DFT results

According to r2SCAN, the (100) surface of CoAuSi<sub>2</sub> (No. 31) (7.0 Å film) has a density of electronic states g(E) within roughly 0.2 eV on either side of the Fermi level of 0.409 states/eV per atom.

At the PBEsol level, the (11-20) surface of rhombohedral antimony (19.5 Å film) (remark: doubtful) shows a density of electronic states g(E) within roughly 0.2 eV on either side of the Fermi level of 0.203 states/eV per atom.